DFT results

formula & space group & system & functional & lattice strain Δd/d0 of the (0001) planes [%] \\
\hline
rhombohedral Mg3Pb5S7Se & R3m & +0.8% biaxial strain in the (0001) plane & r2SCAN & -0.655 \\
rhombohedral ordered Zn0.5Hg0.5Te & R3m & +1% biaxial strain in the (0001) plane & PBE & -0.657 \\
rhombohedral ordered Cd0.5Zn0.5S & R3m & -2% biaxial strain in the (0001) plane & PBE & 1.419 \\
AlBAsSb & R3m & +1.5% biaxial strain in the (0001) plane & r2SCAN & -0.652 \\
rhombohedral LiCd5O3F5 & R3m & +1% biaxial strain in the (0001) plane & PBEsol & -1.103 \\
trigonal In8N5P3 & P3m1 & +3% biaxial strain in the (0001) plane & PBE & -2.371 \\
MoRu & P-6m2 & -1.2% biaxial strain in the (0001) plane & PBEsol & 0.693 \\
TiSnS2Se2 & P3m1 & -2% biaxial strain in the (0001) plane & PBE+D3(BJ) & 1.258 \\
hexagonal Ag3Sb & P-6m2 & +2% biaxial strain in the (0001) plane & PBEsol & -2.072 \\
trigonal ScGe2SbSe5 & P3m1 & -1.5% biaxial strain in the (0001) plane & rev-vdW-DF2 & 1.127 \\
trigonal TaNb2WC2 & P3m1 & -3% biaxial strain in the (0001) plane & PBE & 1.940 \\
CdZnO2 & P3m1 & +1.5% biaxial strain in the (0001) plane & PBE & -1.427 \\
trigonal Ba2SrZr2SnO9 & P3m1 & +2% biaxial strain in the (0001) plane & PBE & -1.340 \\
BeZnS2 & P3m1 & -3% biaxial strain in the (0001) plane & PBE & 1.383 \\
rhombohedral Li8VO6 & R-3 & +2.25% biaxial strain in the (0001) plane & PBEsol & -1.450 \\
trigonal Ti3Ta2Nb3C4 & P3m1 & +1.2% biaxial strain in the (0001) plane & r2SCAN & -0.532 \\